Calculations on BaPbLa2Ga2O8(301) (P2_1) with r²SCAN yield a γ_surf of 0.98 J m⁻².

Calculations on Cu3VO4 (copper(I) vanadate) (C2) (no spin) with r2SCAN+U yield a crystallographic density Dx of 5.42 g/cm^3.

With r2SCAN+U, we obtain for NiAlO2 (R-3m) (no spin) a ΔHf of -2.17 eV/atom.

Calculations on SnGeTe2 (R3m) with phonons at Γ and the response to a field (r2SCAN) yield a static relative permittivity supplied to AMSET of 24.4 and an effective polar optical phonon energy of 20 meV.

With r²SCAN, we obtain for CuZnS2(10-13) (P3m1) a γ_surf of 0.56 J m⁻².

With r²SCAN, we obtain for Hg2GaC (P21/c) a mean atomic volume of 21.1 Å3/atom.

With r²SCAN, we obtain for ZrMo6O20 (P-1) a mean atomic volume of 14.5 Å3/atom.

With HSE, we obtain for Ca3Al2Si3O12 garnet a calculated lowest direct bandgap of 7.07 eV.

With r²SCAN, we obtain for Pr4Zn3Si5 (P-6m2) (remark: 4f moments left out) a magnetic moment per atom of 0.00 μ_B/atom.

With r²SCAN, we obtain for Sc3O4 (Fd-3m) a lowest plasma energy Ep over electric-field directions of 2.82 eV, a ratio of the second-largest to the largest principal plasma energy of 1, a solar absorptivity of a planar surface of 62 %, a daylight transmittance at a film thickness of 10 nm of 96 %, a plasmonic quality factor −ε1/ε2 at 633 nm of 0.08 and a reflectance (633 nm) of 20 %.

With phonons alone in r2SCAN, at 300 K, we obtain for SmNiBC (P4/nmm) a r2SCAN electron mean free path at 300 K of 15.5 nm.

With HSE, we obtain for MgIn2SnAs4 (I-42m) a calculated Eg of 0.92 eV.